Crystal  System  Functional  Remark  Result
GaN(0001), with NH2 on three in four of the top Ga atoms and NH3 on the rest, after replacing 1.0 NH2 per nm² by Cl  1.05 nm² cell  r²SCAN+rVV10  the polar slab has an unscreened field  change in vacuum level on surface modification, aligned to the potential in the slab interior 0.31 eV
reactant complex of the gas-phase oxidative addition Rh(EtCp) + CH3CH2I → Rh(C2H5)(EtCp)I  triplet  PBE0-D3(BJ)//ωB97X-D3(BJ)  not checked against measurements  H(298 K) − ΣH(free reactants, 298 K) -106.1 kJ/mol
vacuum-separated ZrO₂ (011) slab containing 8 cation planes and constructed from the non-centrosymmetric orthorhombic structure (space group Pca2_1)  polar axis c, with 3 HF taken up on each face per 38 Å² cell  one-shot HSE06 on r²SCAN+rVV10 orbitals and geometries  not checked against measurements; includes the effect of the field from its faces' net charge; the bare film is only metastable  integral adsorption energy per HF, starting from the uncovered film (negative for exothermic uptake) -1.805 eV
pristine Cu(111)  one impact of a neutral 25 eV Xe atom, incident along the normal, on a line that passes 0.71 Å from Cu at the top and 1.90 Å from Cu at the top, slab at 0 K, depths below the host's highest atom, negative above it  r²SCAN molecular dynamics  one trajectory, not a mean  instantaneous slab kinetic energy (t = 60 fs) 11.06 eV; instantaneous slab kinetic energy (t = 100.9 fs) 9.99 eV; instantaneous slab kinetic energy (t = 230.2 fs) 6.33 eV; instantaneous slab kinetic energy (t = 334.4 fs) 7.06 eV; instantaneous slab kinetic energy (t = 391.3 fs) 5.76 eV; instantaneous slab kinetic energy (t = 478.9 fs) 4.22 eV